Calculated properties

Q: What does ωB97M-V without VV10//ωB97X-D3(BJ) give for gaseous P(iPr)3 (name: triisopropylphosphine) (remark: not checked against measurements)?
A: The static isotropic electronic polarizability α_iso is 20.8 Å³.

Q: What does r2SCAN give for a Ga atom (bonded to 5 O at 1.86 to 1.99 Å) in a-In-Ga-O (cation ratio In:Ga = 1:1) (quenched sample no. 6, free of defects) (remark: such values missed their lab check; a learned potential made the glass)?
A: The ⁷¹Ga quadrupole coupling C_Q (eQV_zz/h) is 22.9 MHz and the electric-field-gradient (EFG) asymmetry η is 0.38.

Q: What does r²SCAN on HSE06 geometries give for the O_P-Si_Ga associate in zinc-blende GaP (charge +1, spin 1/2, about Cs symmetry, nucleus: P with 4 Ga at 2.33 to 2.37 Å, 2.33 Å from the atom with the most spin, mean of 2 alike) (remark: this charge is never the stable one)?
A: The site spin magnetisation (Voronoi-cell integration) is 0.039 electrons.

Task: estimate the r²SCAN ΔSCF on r²SCAN+rVV10 geometries result for a surface O atom (bonded to H and 2 Al, and to Fe of the adsorbate; donating 2 H bonds to O; 0.1 Å above the adsorbate-free surface's top heavy atom) beside the adsorbed product of the step Fe(CO)5 → Fe(CO)4* + CO on hydroxyl-covered (0001) face of alpha-Al₂O₃ bearing 15.3 bridged OH groups per square nanometre (θ = 0.73 nm⁻²) (remark: its lab check passed, but had no case like this; the product may have lower forms).
Answer: ΔBE_initial(O 1s) vs. substrate peak 1.43 eV